Simulation summary

transition-state theory on rev-vdW-DF2//r²SCAN+rVV10 predicts that tricarbonyl(trimethylenemethane)ruthenium adsorbed on a full inhibitor layer of trimethoxy(phenyl)silane (bound by SiPh(OMe)3 → SiC8H11O2* + CH3O*; 1.1 per nm²) on clean (100) surface of TiN (1.78 nm² periodic slab model) (remark: not checked against measurements; the adsorbed precursor has a lower state, perhaps behind a barrier; with estimated vibrations) has a decadic logarithm of the molecular desorption rate constant in s⁻¹ at 150 °C of 12.3.

transition-state theory on optB88-vdW//r²SCAN+rVV10 gives (cyclopentadienyl)tris(dimethylamido)hafnium adsorbed on a full inhibitor layer of 1-octanethiol (bound by OctSH → C8H17S* + ½ H2; 6.1 per nm²) on clean tungsten (110) surface (1.48 nm² periodic slab model) (remark: not checked against measurements; with estimated vibrations) a decadic logarithm of the molecular desorption rate constant in s⁻¹ at 150 °C of 12.1.

transition-state theory on rev-vdW-DF2//r²SCAN+rVV10 gives H2 adsorbed on O-bound bis(tert-butylimido)(dimethylamido)molybdenum fragment from the reaction of Mo(NtBu)2(NMe2)2 with surface O-H (byproduct HNMe2) on amorphous HfO2 having 6.7 OH per nm² (2.39 nm² periodic slab model) (remark: not checked against measurements; one patch of a glass that a learned potential made; the reference surface relaxed to a lower form) a decadic logarithm of the molecular desorption rate constant in s⁻¹ at 150 °C of 12.9, a decadic logarithm of the molecular desorption rate constant in s⁻¹ at 250 °C of 12.9, a decadic logarithm of the molecular desorption rate constant in s⁻¹ at 350 °C of 12.8 and a decadic logarithm of the molecular desorption rate constant in s⁻¹ at 450 °C of 12.8.

transition-state theory on optB88-vdW//r²SCAN+rVV10 predicts that (tert-butylimido)tris(dimethylamido)tantalum adsorbed on a full inhibitor layer of aniline (bound by aniline → C6H6N* + ½ H2; 5.4 per nm²) on bare Cu(111) (1.48 nm² cell) (remark: not checked against measurements; with estimated vibrations) has a decadic logarithm of the molecular desorption rate constant in s⁻¹ at 150 °C of 10.0 and a decadic logarithm of the molecular desorption rate constant in s⁻¹ at 250 °C of 11.9.

transition-state theory on optB88-vdW//r²SCAN+rVV10 predicts that bis(N,N'-diisopropylacetamidinato)cobalt adsorbed on a full inhibitor layer of (dimethylamino)trimethylsilane (bound by SiMe3(NMe2) + H* → SiC3H9* + C2H7N; 2.8 per nm²) on amorphous SiO2 with 4.1 OH per nm² (1.45 nm² cell) (remark: not checked against measurements; one patch of a glass that a learned potential made; the slab has a lower form; with estimated vibrations) has a decadic logarithm of the molecular desorption rate constant in s⁻¹ at 150 °C of 7.3, a decadic logarithm of the molecular desorption rate constant in s⁻¹ at 250 °C of 9.7 and a decadic logarithm of the molecular desorption rate constant in s⁻¹ at 350 °C of 11.4.